MoMnCoAl [P-43m] | DFT (PBE) | maximum local spin moment 0.960 μB